DFT results

compound  space group  method  result
orthorhombic Cu4Au3Ga  Immm, No. 71  r2SCAN meta-GGA  4p-projected electron count per Ga site in the occupied bands 2.5; centroid of the occupied Ga 4p PDOS (E_F = 0) -4.57 eV
orthorhombic BaYAgSe3  Cmcm, No. 63  r2SCAN+rVV10  4d-projected electron count per Ag site in the occupied bands 9.8; occupied Ag 4d band center relative to the valence band maximum -4.00 eV; 5p-projected electron count per Ba site in the occupied bands 6.0; occupied Ba 5p band center relative to the valence band maximum -12.89 eV; 4d-projected electron count per Y site in the occupied bands 1.8; 4p-projected electron count per Se site in the occupied bands 5.0
monoclinic Ag3Au2Bi2  C2/m, No. 12  r2SCAN meta-GGA  6p-projected electron count per Bi site in the occupied bands 3.4; centroid of the occupied Bi 6p PDOS (E_F = 0) -3.29 eV
triclinic YAg2GaS4  P1, No. 1  r2SCAN meta-GGA  3p-projected electron count per S site in the occupied bands 4.8; occupied S 3p band center relative to the valence band maximum -2.92 eV